| Crystal | Space group | System | Functional | Remark | Result |
|---|---|---|---|---|---|
| TaV5C3(3 1 0) surface | C2/m | - | DFT (r2SCAN) | - | work function Φ 3.62 eV |
| NiGaGe | F-43m | - | DFT (r2SCAN) | - | theoretical density 7.51 g cm⁻³; ΔE vs. competing phases 30 meV atom⁻¹; cohesion energy 4.06 eV atom⁻¹; density of states at the Fermi energy 0.33 per eV per atom |
| LaTi2Rh2 | I4/mmm | - | DFT (r2SCAN) | - | G 26 GPa; Young's modulus (Y) 74 GPa |
| MnZrO3 | R3c | V_O^{0} center, oxygen chemical potential at its upper limit | r2SCAN+U | - | energy of formation 6.58 eV |
| chalcopyrite LiInSe2(1 1 0) surface | I-42d | - | r2SCAN+rVV10 | - | specific surface energy 0.56 J/m2 |
| wallisite (TlPbCuAs2S5) | - | (1 1 1) surface | DFT (r2SCAN) | - | IP 4.88 eV |
| Y2IrGe(0 0 1) surface | Amm2 | - | DFT (r2SCAN) | - | specific surface energy 1.03 J/m2 |
| Fe3Zn2 | P-1 | - | DFT (r2SCAN) | - | volume 12.5 A^3/atom |
| Cu5S4 | P6_3/mmc | - | DFT (r2SCAN) | - | net magnetization 0.00 μB/atom |
| CsTeSe3 | P21/c | - | r2SCAN+rVV10 | - | formation enthalpy -0.57 eV atom⁻¹ |
| Ca7AlRu16O48(0 0 1) surface | Cm | - | DFT (r2SCAN) | - | specific surface energy 0.84 J/m2 |
| LaNi2Si(0 1 0) surface | Cmcm | non-spin-polarized | DFT (r2SCAN) | - | specific surface energy 1.37 J/m2 |
| BiScO3 | R3c | - | r2SCAN+rVV10 | - | Debye sound velocity 2.73 km s⁻¹; maximum sound velocity over all directions 5.37 km s⁻¹; minimum acoustic velocity v_min over all propagation directions 1.91 km s⁻¹; polycrystalline acoustic impedance 34.9 MRayl; Cahill's glass limit of the phonon thermal conductivity at 300 K 0.86 W m-1 K-1 |
| Ca(SeH)I | P63mc | - | r2SCAN+rVV10 | - | theoretical density 3.52 g cm⁻³; ΔE vs. competing phases 40 meV atom⁻¹; cohesion energy 3.41 eV atom⁻¹ |
| calcite-type TiBO3(10-17) surface | - | - | DFT (r2SCAN) | may be polar | specific surface energy 1.27 J/m2 |
| CdAlSbS | Cc | - | r2SCAN+rVV10 | - | theoretical density 4.59 g cm⁻³; ΔE vs. competing phases 66 meV atom⁻¹; cohesion energy 3.26 eV atom⁻¹ |
| Tl3YS3(0 0 1) surface | P2_1/m | - | DFT (r2SCAN) | - | electron affinity (semilocal DFT) 3.07 eV; ionisation potential from a semi-local functional 4.66 eV |
| B4PF9 | Pnma | - | hybrid DFT (HSE06) | - | theoretical E_gap 7.27 eV |
| HfNi2Rh | P4/mmm | - | DFT (r2SCAN) | - | G 103 GPa; Young's modulus (Y) 265 GPa |
| SrNiIn4 | Pmma | - | DFT (r2SCAN) | - | net magnetization 0.00 μB/atom |
| TmCuAl(20-21) surface | P-62m | - | DFT (r2SCAN) | - | specific surface energy 1.53 J/m2 |
| Zr3Nb2Ge3 | P63/mcm | interstitial O | DFT (r2SCAN) | - | E_bind (single O interstitial) 5.75 eV; excess volume of the cell with one added O atom over the pristine cell -5.1 Å^3; net spin moment change of the simulation cell after inserting one oxygen atom 0.00 μ_B |
| Ag2MgGeS4 | I-4 | - | DD-r2SCANH with spin-orbit coupling | - | theoretical E_gap 2.87 eV |
| MgCl6(1 1 1) surface | C2/m | - | r2SCAN+rVV10 | - | specific surface energy 0.23 J/m2 |
| Ca2Al2O5 | Ima2 | neutral O vacancy | r2SCAN+rVV10 | - | total magnetic moment change ΔM upon vacancy formation 0.00 μ_B |
| Mg2Au | Pnma | - | DFT (r2SCAN) | - | theoretical E_gap 0.00 eV |
| K4CdAs2 | R-3m | - | DFT (r2SCAN) | - | formation enthalpy -0.55 eV atom⁻¹ |
| CuMg2AlSe4 | I-42m | - | r2SCAN+rVV10 | - | G 22 GPa; Young's modulus (Y) 58 GPa |
| Fe15GaGe4(1 0 5) surface | P4/mmm | - | DFT (r2SCAN) | - | specific surface energy 2.13 J/m2 |
| SrAg6Si2 | P4/mmm | - | DFT (r2SCAN) | - | volume 19.0 A^3/atom |
| Cd7ZnIn16Br32(0 1 0) surface | C2/m | - | DFT (r2SCAN) | - | specific surface energy 0.12 J/m2 |
| HfNiGa | P-62m | - | DFT (r2SCAN) | - | G 92 GPa; Young's modulus (Y) 233 GPa |